Simulation summary

formula, space group, system, theory, remark, result
CoNiGeSi, Pmm2, "(110) surface, 8.9 Å film", DFT (PBEsol), "doubtful: the cells may differ in a second way, such as a distortion that only some of them made, so their differences needn't come from the stated change", average DOS within approximately ±0.2 eV of the Fermi level 0.664 states/eV per atom
ZrTiSi2, Pmn21, "(100) surface, 7.5 Å film", DFT (PBE), -, surface energy σ 1.82 J/m²
(010)-oriented Bi3SbSe2Te4 surface, Cm, 8.6 Å thick film, DFT (PBEsol), -, surface energy σ 0.45 J/m²
SnGe2Bi3Sb3Se12, -, two-dimensional crystal, DFT (PBEsol), doubtful: the cell and its end members may not have kept one structure, alloy formation energy referenced to the corresponding GeBiSbSe4 and SnBiSbSe4 sheets -1.494 meV per atom